crystal; symmetry; case; functional; result
Sc3Ga2N5; I4/mmm; -; PBEsol; enthalpy of formation -1.3 eV per atom
Zr3Nb2Cr3N8; Pm; same cell size and shape as Ti3Nb2Cr3N8; HSE06; calculated energy gap 0.0 eV